Within HSE03, Pd2Co8Ni (space group C2/m, No. 12) is found to have a calculated band gap of 0.0 eV. Within GGA-PBEsol, the (001) surface of ZrTiSi (space group I4/mmm) (22.0 Å film) is found to have a surface energy of 2.0 J/m2. the BaLa2Se3 (10-10) surface (space group P-3m1, No. 164) (7.5 Å film) was studied in AM05, where its calculated band gap equals 0.0 eV. Within r²SCAN-L, substitutional Bi on the Si site (Bi_Si) in CsCl-type FeSi (1 in 16) (remark: doubtful: the average over energy may be far from the value at the Fermi level itself, and can even change the other way) is found to have a density of states within about 0.4 eV of the Fermi level of 0.670 states/eV per atom. Cr2Ir3Rh9Pd2 (space group Fmm2) was studied in PBEsol+DMFT, where its largest lasting moment of a d shell in the paramagnet equals 0.961 μB, its largest instantaneous moment of a d shell equals 2.321 μB and its mass enhancement of the quasiparticles equals 1.360. K2LiRhH6 (space group Fm-3m, No. 225) was studied in r2SCAN meta-GGA, where its mean electron effective mass equals 0.62 m_e. Within r2SCAN meta-GGA, the TiCrAs (10-10) surface (space group P-62m, No. 189) (5.7 Å film) (remark: doubtful) is found to have a work function of 4.1 eV. Within HSE06 hybrid DFT, a neutral Sn antisite on the Pd site (Sn_Pd) (site 4 of 5) in Pd14SnSb (space group P4/mmm, No. 123) (32-atom cell, from the pure elements) (remark: doubtful: it includes the strain energy of another functional's geometry) is found to have a formation energy of -2.7 eV. Within r2SCAN meta-GGA, the TiCoAl (001) surface (space group Cmcm, No. 63) (6.0 Å film) is found to have a surface energy of 2.1 J/m2. Within PET-MAD-S 1.6 (machine-learned potential), MgTiZn (space group P4/nmm, No. 129) is found to have a lowest optical phonon at the zone centre (negative if imaginary) of 106.2 cm⁻¹. The (001) facet of tolovkite (IrSbS) (space group P213, No. 198) (12.1 Å film) was studied in GGA-PBEsol, where its ionization energy equals 4.9 eV. Within r²SCAN+rVV10, Ga2Te5 (space group Cmc21, No. 36) (remark: doubtful: two programs disagree under rev-vdW-DF2) is found to have a mean electron effective mass of 0.30 m_e.